| Crystal | Symmetry | Method | Mean atomic volume [Å3/atom] |
|---|---|---|---|
| ScYCaTe$_{2}$Se$_{2}$ | P2/m | PBEsol | 28.5 |
| Ga3InN4 | Pmc21 | GFN1-xTB (tight binding) | 13.9 |
| Rh$_{3}$Hf$_{3}$Si$_{2}$Ge | P$\bar{6}$ | PBEsol | 15.6 |
| GeBiSbTe4 | #6 | rev-vdW-DF2 | 31.9 |